Ra2SrHf2O7 (I4/mmm) by HSE06+BSE => binding energy E<sub>bind</sub> of the lowest momentum-direct exciton 0.537 eV, E<sub>X</sub> (lowest bright state) 4.769 eV, real part of the complex refractive index at 589 nm with excitonic effects 2.136
YHBrI (P6<sub>3</sub>mc, #186), under uniaxial strain of +2% in the [0001] direction by HSE06+BSE => binding energy E<sub>bind</sub> of the lowest momentum-direct exciton 0.456 eV, real part of the complex refractive index at 589 nm with excitonic effects 2.438
BN (P-6m2), +1% uniaxial strain along [0001] by HSE06+BSE => binding energy E<sub>bind</sub> of the lowest momentum-direct exciton 0.707 eV, E<sub>X</sub> (lowest bright state) 5.110 eV, real part of the complex refractive index at 589 nm with excitonic effects 2.172; vs measured: unstrained BN (hexagonal, P63/mmc): exciton binding energy 130 meV; unstrained BN (phase not stated): refractive index 2.1 (long-wavelength electronic limit)
VTl<sub>3</sub>O<sub>4</sub> (Imm2, #44) by HSE06+BSE => binding energy E<sub>bind</sub> of the lowest momentum-direct exciton 0.501 eV, E<sub>X</sub> (lowest bright state) 2.956 eV, real part of the complex refractive index at 589 nm with excitonic effects 2.687
calcite-type MgCO<sub>3</sub>, at 5 GPa by HSE06+BSE => binding energy E<sub>bind</sub> of the lowest momentum-direct exciton 3.317 eV, E<sub>X</sub> (lowest bright state) 5.768 eV, real part of the complex refractive index at 589 nm with excitonic effects 1.713; vs measured: MgCO3 (calcite type, R-3c) at ambient pressure: refractive index 1.634 (geometric mean of ordinary (twice) and extraordinary indices)
CsSiS<sub>3</sub> (P-1, #2) by HSE06+BSE => binding energy E<sub>bind</sub> of the lowest momentum-direct exciton 0.785 eV, real part of the complex refractive index at 589 nm with excitonic effects 2.342
CdSiF6 (R-3), -1% biaxial strain in the (10-10) plane by HSE06+BSE => binding energy E<sub>bind</sub> of the lowest momentum-direct exciton 1.649 eV, E<sub>X</sub> (lowest bright state) 6.395 eV, real part of the complex refractive index at 589 nm with excitonic effects 1.471
scheelite-type LaAsO<sub>4</sub> by HSE06+BSE (remark: doubtful) => binding energy E<sub>bind</sub> of the lowest momentum-direct exciton 0.896 eV, E<sub>X</sub> (lowest bright state) 5.581 eV, real part of the complex refractive index at 589 nm with excitonic effects 1.886
ilmenite-type NbLiO<sub>3</sub>, ε<sub>biax</sub> = +2% in the (11-20) plane by HSE06+BSE => binding energy E<sub>bind</sub> of the lowest momentum-direct exciton 1.005 eV, E<sub>X</sub> (lowest bright state) 4.566 eV, real part of the complex refractive index at 589 nm with excitonic effects 2.183; vs measured: unstrained NbLiO3 (R3c): refractive index 2.2 (at 1060 nm, 298 K)
Si<sub>2</sub>CN<sub>4</sub> (Aea2, #41), under uniaxial strain of -2.4% in the [100] direction by HSE06+BSE => binding energy E<sub>bind</sub> of the lowest momentum-direct exciton 1.405 eV, real part of the complex refractive index at 589 nm with excitonic effects 1.901
InTaO4 (Cmmm), +3% shear strain between [010] and [100] by HSE06+BSE => binding energy E<sub>bind</sub> of the lowest momentum-direct exciton 0.610 eV, real part of the complex refractive index at 589 nm with excitonic effects 2.207
M'-TaLuO<sub>4</sub> (P2/c, #13) by HSE06+BSE (remark: doubtful) => binding energy E<sub>bind</sub> of the lowest momentum-direct exciton 1.091 eV, E<sub>X</sub> (lowest bright state) 5.292 eV, real part of the complex refractive index at 589 nm with excitonic effects 2.199